V₃HfC₄ (R3̄m), neutral hafnium-on-vanadium antisite (site 2 of 2), 32-atom supercell; MS-PBEl; DOS near EF (about ±0.4 eV) 0.419 states/eV per atom
Ru7IrSi8 (Fmmm), neutral Ir-on-Si antisite (next to 1 Ir, 7 Ru and 6 Si), 32-atom cell; r²SCAN+SOC (remark: doubtful); DOS near EF (about ±0.4 eV) 0.390 states/eV per atom
Sc2PBi (R-3m); HSE06; DOS near EF (about ±0.4 eV) 0.254 states/eV per atom
Ni₄ZrP₂ (P4₂/mnm); PBEsol; DOS near EF (about ±0.4 eV) 0.693 states/eV per atom
Al₂Sc (P6₃/mmc), tantalum-on-scandium substitution, 1 out of 12; r2SCAN; DOS near EF (about ±0.4 eV) 0.505 states/eV per atom
Ti2MnFePt2Ga2 (P-4m2); MS1; DOS near EF (about ±0.4 eV) 0.685 states/eV per atom; near-EF spin polarization -20.91 %; largest atomic spin magnetic moment 3.438 μ_B
Ga₃Ag₃Ca (P2₁/m); r2SCAN; DOS near EF (about ±0.4 eV) 0.350 states/eV per atom
Zn₅Au₂Ir (C2/m); HSE06; DOS near EF (about ±0.4 eV) 0.233 states/eV per atom